a-Hf0.58Al0.27Ti0.15O1.865 by r2SCAN+rVV10 (remark: a learned potential made the glass) => volumetric mass density 7.424 g/cm3, E-modulus 162 GPa, average cation coordination 5.90, average bond distance 2.025 Å, energy of formation from the elements -3.55 eV atom⁻¹
a-Zr0.5Si0.26La0.24O1.88 by r2SCAN+rVV10 (remark: a learned potential made the glass) => volumetric mass density 4.848 g/cm3, E-modulus 90.8 GPa, average cation coordination 5.85, average bond distance 2.141 Å, energy of formation from the elements -3.51 eV atom⁻¹